full-Heusler Rh2MnGe | vdW-DF3-opt2 | local spin moment on Rh: 0.00 μ_B | local spin moment on Mn: 3.48 μ_B
Rh2FeSn [No. 139] | PBE0 | local spin moment on Rh: 0.42 μ_B | local spin moment on Fe: 3.62 μ_B
CsCl-type HoRh | optB86b-vdW (remark: 4f moments left out) | local spin moment on Rh: 0.00 μ_B
HfRh [Pm-3m] | rev-vdW-DF2 | local spin moment on Rh: 0.00 μ_B
Rh2Si [No. 62] | r²SCAN0 | local spin moment on Rh: 0.42 μ_B
Heusler Rh2MnSn [No. 225] | revPBE | local spin moment on Rh: 0.00 μ_B | local spin moment on Mn: 3.82 μ_B